First-principles data

According to hybrid DFT (HSE06), a C interstitial complexed with a substitutional Zn atom in Si (charge -1, spin 1/2, about C2v symmetry, nucleus: Si with 4 Si at 2.37 to 2.46 Å, 3.84 Å from the atom with the most spin, mean of 2 alike) (remark: a lower, rearranged state exists; the isotropic part lacks core polarization) has an eigenvalue of A(²⁹Si) closest to zero of 6.40 MHz, an intermediate-magnitude principal value of the ²⁹Si hyperfine tensor of 6.47 MHz and a ²⁹Si HF tensor principal value A_ii (largest in magnitude) of 6.57 MHz.